PBEsol predicts that orthorhombic ordered WGe0.5Si1.5 (Amm2) (biaxial ε_∥ = +1.5%, (100) plane) has a distance from W to its farthest first-shell neighbor of 2.751 Å and a lattice strain perpendicular to the (100) planes of -0.528 %.

LAK gives orthorhombic InGaAsSb (Pmm2) (biaxial ε_∥ = +1.5%, (001) plane) a strain-induced change in total energy of 3.200 meV/atom and an avg. in-plane stress (+ = tension) of 0.955 GPa.